DFT results

## rhombohedral RbTlI$_2$ (R-3m, No. 166), (10-10) surface plane, 7.2 Å thick film
optB88-vdW results
ionization energy: 4.40 eV

## hexagonal La$_3$Co$_3$Bi (P6$_3$/m, No. 176)
HSE06 results
calculated band gap: 0.00 eV

## PbTi2O5 (Pmmn), (100) surface, 7.4 Å film
HSE12s results
calculated smallest direct gap: 4.533 eV

## monoclinic IrAgBi$_2$O$_8$ (P2/m, No. 10), $\mathrm{V_{O}}$[0] defect (site 2 of 3), 24-site supercell
r2SCAN results
density of states within about 0.4 eV of the Fermi level: 0.472 states/eV per atom